Calculated properties

Q: What does rev-vdW-DF2 give for Si3H8(ads) → SiH3SiH2SiH2(ads) + H(ads) on TaSi2(10-12) (Si termination, Br precoverage 7.9 nm⁻²) (A = 1.53 nm²) (remark: not checked against measurements; the surface itself rearranges; an adsorbed state may be short-lived; it may split as it lands; the layer rearranges into a higher form than its reference, and a lower one may exist; the layer has a lower arrangement that the search missed; may include a further rebuilding of the surface)?
A: The reaction energy (each species adsorbed separately) is 0.01 eV.

Q: What does optB88-vdW//rev-vdW-DF2 give for the reaction N2H4* → NH2NH* + H* on Mo(110) precovered with 1.7 C6H6 per nm² (1.75 nm² cell) (remark: not checked against measurements)?
A: The reaction energy (each species adsorbed separately) is -1.31 eV.